Ni$_{6}$ZnAl$_{5}$ [#65] was studied in r2SCAN meta-GGA, where its zz component of the Zn electric-field-gradient tensor in its principal axis system equals 0.05 ×10²¹ V/m², its η of the EFG at Zn equals 0.64, its Zn quadrupolar coupling constant C$_{Q}$ (absolute value) equals 0.150 MHz and its highest nuclear quadrupole resonance frequency of zinc equals 0.042 MHz.